Calculated properties

With PET-OMAD-S (machine-learned potential), we obtain for the point defect V_Ge[0] (site 5 of 5) in ordered Sn0.25Ge0.625Si0.125 [Pm] (32-atom cell, from the pure elements) a defect formation energy of 1.89 eV.

With rMS-RPBEl, we obtain for the point defect V_Si[0] (4-fold site) in Zr3Ni2Si4 [C2/m] (27-atom cell, from the pure elements) (remark: doubtful: it includes the strain energy of another functional's geometry) a defect formation energy of 3.15 eV.